DFT results

Cr2Ni9Ir (space group P-1) by DFT (r2SCAN) → smallest nickel–nickel separation d_min 2.46 Å, shortest Cr–Ni distance 2.47 Å, shortest Ni–Ir distance 2.51 Å